DFT results

1. amorphous Ga-Zn mixed oxide with a molar Ga-to-Zn ratio of 1:2, O atom (bonded to 4 Zn; 2.47 Å from the defect) at an O vacancy holding two H (charge 0; as two H on metals; the missing O was bonded to 1 Ga and 3 Zn; nearest metals Zn at 2.0 Å, Ga at 2.2 Å, Zn at 2.3 Å, Zn at 2.3 Å and Ga at 3.3 Å): HSE06 on r2SCAN geometries (remark: such values missed their lab check; a learned potential made the glass) ¹⁷O NMR quadrupolar coupling parameter C_Q -1.55 MHz